Computed values

According to r2SCAN+rVV10//rev-vdW-DF2, the reaction Ru(Me-amd)2(CO)2(g) + 10 H2O(g) → Ru(s) + 6 CO2(g) + 4 HCN(g) + 17 H2(g) (Me-amd: N,N'-dimethylacetamidinate) (remark: this method missed its lab check, putting depositions too far uphill) has an electronic reaction energy of 13.37 eV, a reaction free energy with each gas at 1 bar (200 °C) of 0.72 eV, a reaction free energy with each gas at 1 bar (300 °C) of -1.19 eV and a reaction free energy with each gas at 1 bar (400 °C) of -3.14 eV.

At the PBEsol ΔSCF on r2SCAN+rVV10 geometries level, an I atom (bonded to Co and Si of the surface) of reacted HI (split into I (on Co and Si) and H (on Co)) on bare CoSi2(111), ending in a Si-Co-Si trilayer (coverage 0.91 per nm²) (remark: its lab check passed, but had no case like this; other products may be lower) shows a core-level I 3d5/2 binding energy (from the Fermi level, calibrated to one measured line) of 619.41 eV.

According to HSE06-D3(BJ)//r2SCAN+rVV10, the reaction Al(Me2amd)* + 2 F* → Al vacancy + AlF2(Me2amd)(g) (Me2amd = N,N'-dimethylacetamidinate) at a top Al atom (originally bonded to 3 F and 3 O) on fluorinated alpha-Al<sub>2</sub>O<sub>3</sub>(0001), 10.2 F/nm² (rebuilt surface, 1.37 nm² simulation cell) (remark: not checked against measurements; the starting site has a lower form; the surface has many rebuilt forms, and lower ones may exist) has a desorption energy of the etch product of 5.37 eV.

According to r²SCAN, an In atom (bonded to 5 O; to 6 O without the defect; 2.49 Å from the defect) at an O vacancy holding one H (charge +1; as H on metal; the missing O was bonded to 2 In, 1 Ga and 1 Zn; nearest metals Ga at 1.8 Å, Zn at 2.0 Å, In at 2.5 Å, In at 3.1 Å and In at 3.7 Å) in underdense amorphous InGaZnO<sub>4</sub> of density 5.24 g/cm³ (remark: such values missed their lab check, which had only other elements; a learned potential made the glass) has a quadrupole coupling C_Q of ¹¹⁵In of -279 MHz and a field-gradient asymmetry η of 0.17.